First-principles data

Compound  Space group  lab value  Functional  Result
Br6 Hf1 Mg1  P-31c  -  r2SCAN+rVV10  density 4.78 g/cm³; energy above competing phases -13 meV/atom; cohesive energy 3.81 eV/atom
Hg5 S4 Se1  R3m  -  r²SCAN  density 7.52 g/cm³; energy above competing phases 30 meV/atom; cohesive energy 1.88 eV/atom; states at Fermi level 0.01 per eV per atom
Bi2W2O9  Pbcn  -  r2SCAN+rVV10  density 8.95 g/cm³; energy above competing phases -5 meV/atom; cohesive energy 5.69 eV/atom
CuAu-ordered CuInTe2  P-4m2  CuInTe2 (I-42d): cohesive energy = 2.78 eV per atom (mass spectrometry); CuInTe2 (chalcopyrite, I-42d): density = 6.1 g/cm³  r2SCAN+rVV10  density 6.02 g/cm³; energy above competing phases -25 meV/atom; cohesive energy 3.26 eV/atom
B19 MoRh  -  -  r²SCAN  density 11.40 g/cm³; energy above competing phases 0 meV/atom; cohesive energy 5.73 eV/atom; states at Fermi level 0.74 per eV per atom
Bi2 S1  P-3m1  -  r2SCAN+rVV10  density 8.34 g/cm³; energy above competing phases 40 meV/atom; cohesive energy 2.94 eV/atom; states at Fermi level 0.06 per eV per atom
Zn2MnPd2O8  C2/m  -  r2SCAN+U  density 6.16 g/cm³; energy above competing phases 31 meV/atom
Lu8Bi7VO32  C2  -  r2SCANh  density 9.58 g/cm³; energy above competing phases 18 meV/atom
Fe2 Ga1 Ir1  F-43m  -  r²SCAN  density 11.97 g/cm³; energy above competing phases 22 meV/atom; cohesive energy 5.08 eV/atom; states at Fermi level 0.63 per eV per atom
Hf3 Se2  I4/mmm  -  r²SCAN  density 10.52 g/cm³; energy above competing phases 25 meV/atom; cohesive energy 5.90 eV/atom; states at Fermi level 0.29 per eV per atom
Dy2 Ru1 Si2  C2/m  -  r²SCAN  density 8.17 g/cm³; energy above competing phases -6 meV/atom; states at Fermi level 0.48 per eV per atom
B5 Li3 O10 Sn1  P-1  -  r²SCAN  density 2.72 g/cm³; energy above competing phases 50 meV/atom; cohesive energy 5.95 eV/atom